Simulation summary

With r2SCAN, we obtain for CaTi(BO$_3$)$_2$(01$\bar{1}$2) surface [R$\bar{3}$] an ionization potential (IP) of 7.65 eV.